Computed values

Compound & Space group & System & Method & Result \\
\hline
Cs2Hg3Sb & Fmmm & - & r²SCAN & calculated band gap 0.0 eV \\
Cr$_2$AlTe$_4$ & Fd$\bar{3}$m, #227 & - & PBEsol & phonon-limited resistivity at 300 K along the best direction 66.93 μΩ cm \\
V$_6$Zn$_5$Mg$_4$O$_{24}$ & I$\bar{4}$, #82 & temperature: 300 & Boltzmann equation in PET-MAD, on a structure that the potential relaxed and DFT didn't & share of the lattice thermal conductivity that is tunnelling between modes at 300 K by the Boltzmann equation in a learned potential 61.20 %; share of the heat-carrying phonons' scattering that is by four-phonon collisions at 300 K by the Boltzmann equation in a learned potential 7.6 %; free path beyond which half of the heat is carried at 300 K by the Boltzmann equation in a learned potential 4.1 nm; lattice thermal conductivity along a at 300 K by the Boltzmann equation in a learned potential 1.45 W/(m K); lattice thermal conductivity along b at 300 K by the Boltzmann equation in a learned potential 1.45 W/(m K); lattice thermal conductivity along c at 300 K by the Boltzmann equation in a learned potential 0.93 W/(m K) \\
lithium gallium telluride & I$\bar{4}$2d, #122 & temperature: 300 & Boltzmann equation in PET-MAD, on a structure that the potential relaxed and DFT didn't & share of the lattice thermal conductivity that is tunnelling between modes at 300 K by the Boltzmann equation in a learned potential 1.14 %; share of the heat-carrying phonons' scattering that is by four-phonon collisions at 300 K by the Boltzmann equation in a learned potential 21.6 %; free path beyond which half of the heat is carried at 300 K by the Boltzmann equation in a learned potential 124.9 nm; lattice thermal conductivity along a at 300 K by the Boltzmann equation in a learned potential 5.48 W/(m K); lattice thermal conductivity along b at 300 K by the Boltzmann equation in a learned potential 5.48 W/(m K); lattice thermal conductivity along c at 300 K by the Boltzmann equation in a learned potential 7.52 W/(m K) \\